Computed values

triclinic Ca2Si3GeO10 (P-1) by DFT-r2SCAN → ⟨ε∞⟩ 3.177, n∞ (orientational average) 1.782
monoclinic lead sulfide Pb6S5 (C2/m), +2% biaxial strain in the (001) plane by DFT-HSE06 → ΔE vs. the undeformed cell 3.373 meV atom⁻¹, ⟨σ∥⟩ (tension positive) 0.970 GPa
hexagonal barium copper arsenide BaCuAs (P-6m2) by vdW-DF2 → lowest zone-center optical phonon frequency (negative if imaginary) 83.62 cm^-1
hexagonal ZrSiC2 (P63mc) by PET-OMAD-S+D3(BJ) (machine-learned potential) → formation energy 0.01 eV atom⁻¹
tetragonal Hf3V3C5N (P4/mmm) by DFT-PBEsol → cell volume per atom 10.5 Å³/atom
tetragonal intermetallic Ta2Pd (I4/mcm) by EAM (force field) → cell volume per atom 18.0 Å³/atom
orthorhombic potassium lithium fluoride KLi2F3 (Immm) by DFT-PBEsol → low-frequency dielectric constant 7.5
monoclinic TaSn3S5TeSe2 (Pm) by SOGGA → mean density of states in a window of roughly ±0.4 eV centred on EF 0.225 states/eV per atom
orthorhombic InSbSe3 (Cmc21), +3% uniaxial strain along [100], other dimensions held by GW (G0W0 from HSE06) → calculated energy band gap 0.67 eV; vs experiment: unstrained InSbSe3 (α, orthorhombic): band gap 1.1 eV
orthorhombic Ag2CdSnSe2Te2 (Fmm2) by DFT-PBEsol → cell volume per atom 29.9 Å³/atom
tetragonal cobalt nickel gallium germanide CoNi3Ga4Ge4 (I-42m), -3.6% uniaxial strain along [110], other dimensions held by DFT-PBEsol (remark: without LO-TO splitting) → highest Γ-point phonon frequency 284 cm^-1
hexagonal niobium lead carbide Nb2PbC (P63/mmc) by HSE12 → bulk elastic modulus 171 GPa